At the DFT-r2SCAN level, NaLa2Rh3PdGe3 in P-4m2 shows a G of 32 GPa and a Young's modulus E of 87 GPa.